DFT results

HSE06//r2SCAN+rVV10 predicts that the reaction OH(surface) + 1/2 Br2(g) → Br(surface) + 1/2 O2(g) + 1/2 H2(g) on rearranged model of amorphous Al₂O₃ with OH termination in which bromine replaces 1.8 OH groups per square nanometer (A = 1.11 nm² per surface cell) (remark: not checked against measurements; a rebuilt layer, which a real surface needn't reach; one patch of a glass that a learned potential made) has an average reaction energy from zero to this coverage of 1.74 eV.